- Bi<sub>4</sub>As<sub>2</sub>Se<sub>3</sub> (P-3m1): rev-vdW-DF2 E<sub>form</sub> -0.2 eV/atom